[rev-vdW-DF2] reaction RuCp2* → Ru(cyclo[CCHCHCHCH])(Cp)* + H* on Ru(0001) precovered with 1.9 (Cp) per nm², periodic surface cell of 1.59 square nanometres: d_TS(C-H), breaking bond = 1.48 Å, absolute value of the transition-state imaginary frequency, frozen slab = 730 cm^-1, net charge on the adsorbate at the saddle point (Bader partitioning) = -0.21 e, zero-point energy correction to the forward activation energy = -0.20 eV